Calculated properties

r2SCAN+rVV10//rev-vdW-DF2 gives the reaction H2O* → OH* + H* on Ru(0001) precovered with 1.3 hfac per nm² (1.59 nm² cell, hfac: hexafluoroacetylacetonate) (remark: the same calculation in rev-vdW-DF2 missed its lab check on clean surfaces' barriers; the barrier may be too high, as the path starts above the reactants' lowest state; any barrier to entering the layer is left out) an E_TS relative to the gas-phase reactant of 0.10 eV. rev-vdW-DF2 predicts that Mo(C6H6)(CO)3* → Mo(C6H6)(CO)2* + CO* on Mo(110) with 9.1 CO/nm² preadsorbed (surface cell area 1.75 nm²) (remark: this method missed its lab check on clean surfaces' barriers; the barrier may be too high, as the path starts above the reactants' lowest state; any barrier to entering the layer is left out) has an E_TS relative to the gas-phase reactant of -3.01 eV.